Calculated properties

In₂Sb₂S₃Te₃ (R3̄m) | rVV10 | formation energy: -0.33 eV/atom
Hg2Cd3S4Se (R3m) | DFT (PBEsol) | formation energy: -0.46 eV/atom
Mg₂CaS₃ (P3̄m1) | PET-MAD-S 1.6 (machine-learned potential) | formation energy: -1.95 eV/atom
NiCuLaP₂ (I4̄m2) | r2SCAN meta-GGA | formation energy: -0.94 eV/atom